Computed values

| Crystal | Space group | Case | Functional | Remark | Result |
|---|---|---|---|---|---|
| B20 PtAl | P213 | - | GGA-PBE | doubtful | density of states within about 0.4 eV of the Fermi energy 0.162 states/eV per atom |
| Nb$_{3}$CN$_{2}$ | P$\bar{6}$m2 | Hf atom occupying a Nb lattice site (next to 3 C and 3 N), 1 out of 12 | GGA-PBE | - | density of states within about 0.4 eV of the Fermi energy 0.429 states/eV per atom |
| cubic KCuF$_{3}$ | - | Au atom occupying a Cu lattice site, 25% Au-doped | r²SCAN | - | density of states within about 0.4 eV of the Fermi energy 0.305 states/eV per atom |
| Al$_{5}$GaAs$_{3}$I$_{3}$ | Cm | - | LDA | - | density of states within about 0.4 eV of the Fermi energy 0.208 states/eV per atom |
| HfVZn$_{6}$ | P4/mmm | - | GGA-PBE | - | density of states within about 0.4 eV of the Fermi energy 0.556 states/eV per atom |
| CuAl$_{2}$S$_{4}$ | - | neutral Al-site vacancy (4-fold site) in a sheet, 28-atom supercell | PBE+D3 | doubtful | density of states within about 0.4 eV of the Fermi energy 0.556 states/eV per atom |
| Ti$_{3}$AlC | R$\bar{3}$m | N atom occupying a C lattice site, 1 out of 7 | GGA-PBEsol | - | density of states within about 0.4 eV of the Fermi energy 0.678 states/eV per atom |
| AlB2-type HfB2 | P6/mmm | - | LDA | - | density of states within about 0.4 eV of the Fermi energy 0.099 states/eV per atom |
| Mo3ReS8 | Pmm2 | - | rev-vdW-DF2 | doubtful: the average over energy may be far from the value at the Fermi level itself, and can even change the other way | density of states within about 0.4 eV of the Fermi energy 0.260 states/eV per atom |
| CsCl-type CoSi | Pm-3m | Ru substituting for Co, 1 in 16 | rSCAN | - | density of states within about 0.4 eV of the Fermi energy 0.284 states/eV per atom; spin polarisation in the vicinity of the Fermi level -10.92 %; max. atomic spin moment m$_{s}$ 0.995 μB |
| TaNbMo4P6 | Cm | - | GGA-PBEsol | - | density of states within about 0.4 eV of the Fermi energy 0.430 states/eV per atom |
| WMo2ReS8 | Pmm2, no. 25 | neutral tungsten self-interstitial (W_i), supercell of 24 atoms | GFN1-xTB (tight binding) | doubtful: the cells may differ in a second way, such as a distortion that only some of them made, so their differences needn't come from the stated change | density of states within about 0.4 eV of the Fermi energy 0.191 states/eV per atom |
| TiNi$_{3}$As$_{4}$ | P$\bar{3}$m1 | Ta atom occupying a Ti lattice site, 1 out of 4 | GGA-PBE | - | density of states within about 0.4 eV of the Fermi energy 0.487 states/eV per atom |
| Ge$_{3}$SiC | Cm | - | PBE+D3(BJ) | - | density of states within about 0.4 eV of the Fermi energy 0.074 states/eV per atom |
| YSc$_{2}$N$_{3}$ | I4/mmm | - | GGA-PBEsol | - | density of states within about 0.4 eV of the Fermi energy 0.040 states/eV per atom |
| Mn$_{2}$SbAs | P$\bar{6}$m2 | - | GGA-PBEsol | - | density of states within about 0.4 eV of the Fermi energy 0.678 states/eV per atom; spin polarisation in the vicinity of the Fermi level -14.78 %; max. atomic spin moment m$_{s}$ 2.979 μB |
| Ag$_{5}$CuSn$_{2}$ | Pm | Pb atom occupying a Sn lattice site (site 1 of 2), 12.5% Pb-doped | LDA | - | density of states within about 0.4 eV of the Fermi energy 0.264 states/eV per atom |
| CuBiOTe | P4/nmm | Zn substituting for Cu, 1 in 8 | LDA+U | - | density of states within about 0.4 eV of the Fermi energy 0.113 states/eV per atom |
| Sc$_{2}$BC$_{2}$ | I4/mmm | neutral Sc-site vacancy, 25-atom supercell | GGA-PBEsol | - | density of states within about 0.4 eV of the Fermi energy 0.361 states/eV per atom |
| BaTaNb2O6 | Amm2 | - | GGA-PBE | - | density of states within about 0.4 eV of the Fermi energy 0.331 states/eV per atom |
| TaWS$_{2}$Se$_{2}$ | P3m1 | Sc atom occupying a Ta lattice site, 1 out of 4 | rSCAN | - | density of states within about 0.4 eV of the Fermi energy 0.225 states/eV per atom |
| K$_{8}$SbP$_{5}$ | Amm2 | - | GGA-PBE | - | density of states within about 0.4 eV of the Fermi energy 0.251 states/eV per atom; energy relative to the composition-weighted average of K$_{4}$Sb$_{3}$ and K$_{4}$P$_{3}$ in their Cmcm forms 24.11 meV/atom |
| CoNi$_{3}$Si$_{4}$ | Pmn2$_{1}$ | Ag atom occupying a Ni lattice site (next to 4 Ni and 6 Si), 8.33% Ag-doped | GGA-PBEsol | - | density of states within about 0.4 eV of the Fermi energy 0.295 states/eV per atom |
| CoNiSi$_{4}$ | Pmmn | - | GGA-PBEsol | - | density of states within about 0.4 eV of the Fermi energy 0.191 states/eV per atom |